[transition-state theory on r²SCAN+rVV10 (no better than guessing on published processes)] bare W(110) versus amorphous Si3N4 with surface densities of 4.3 nm⁻² NH2 and 4.3 nm⁻² NH, initial uptake of Mo(CO)6 after the inhibitor butanal (100 Pa; a full layer wherever it stays), precursor partial pressure 10 Pa (remark: this method missed its lab check on sticking probabilities; first steps on ideal surfaces, not a film's selectivity; one patch of a glass that a learned potential made; the limits are for a further step that takes 1 s or no time; the slab has a lower form; this approach missed its lab check on selectivity; uptake on W(110) is rough): lower bound on the base-10 logarithm of the uptake rate on W(110) relative to Si3N4 at 350 °C = -4.4, orders of magnitude by which uptake on W(110) is faster than on Si3N4 at 350 °C, upper limit = -2.9